DFT results

an isolated pair of neutral Al and S atoms, lowest electronic state found, relative to the separate atoms by scalar-relativistic LDA (remark: not checked against measurements) → interatomic potential at 1.5 Å 1.775 eV, interatomic potential at 1.6 Å -1.304 eV, interatomic potential at 1.8 Å -4.335 eV
a-HfO₂ with an OH site density of 6.7 sites/nm², reaction Hf(NMe2)4 → HfC8H24N4(H)* (in which the surface's O-H bond parts, with what it took from the surface in brackets; Hf(NMe2)4 = tetrakis(dimethylamido)hafnium) at a full inhibitor layer of 1,3-dimethylimidazol-2-ylidene (bound by IMe + H* → C5H9N2*; 0.8 per nm²), supercell area 1.19 nm², p_gas = 10 Pa by transition-state theory on r2SCAN+rVV10 (remark: not checked against measurements; crowded by its periodic images; one patch of a glass that a learned potential made; other bonds change too; the product can fall back, so it assumes a further step that takes 1 s; with estimated vibrations) → base-10 logarithm of the per-site net rate in s⁻¹ at 150 °C, assuming no competing reactions 3.4, base-10 logarithm of the per-site net rate in s⁻¹ at 250 °C, assuming no competing reactions 1.1, base-10 logarithm of the per-site net rate in s⁻¹ at 350 °C, assuming no competing reactions -2.4